Simulation summary

Measurements on ZrSSe (P-3m1) find a band gap of 1.46 eV (single crystal, n-type, approximate). According to DFT-HSE06, ZrSSe (P3m1) has a calculated band gap of 1.11 eV.